Calculations on Sr on Hf's site next to interstitial H in monoclinic HfO2 (P21/c) (charge 0, spin 1/2, about C1 symmetry) with r2SCAN on HSE06 geometries (remark: this charge is never the stable one) yield a total spin population on the H atoms of 0.00 electrons, a total spin population on the Hf atoms of -0.02 electrons, a total spin population on the O atoms of 1.01 electrons and a total spin population on the Sr atoms of 0.02 electrons.
Calculations on the H_i-Ti_Hf complex in ordered Hf0.5Zr0.5O2 (Pc) (polar o-phase, (001) planes stacked Hf/Zr/Hf/Zr, q = 0, spin state S = 1/2, local symmetry ~C1) with PBEsol on HSE06 geometries yield a total spin population on the H atoms of 0.01 electrons, a total spin population on the Hf atoms of 0.01 electrons, a total spin population on the O atoms of 0.10 electrons, a total spin population on the Ti atoms of 0.83 electrons and a total spin population on the Zr atoms of 0.05 electrons.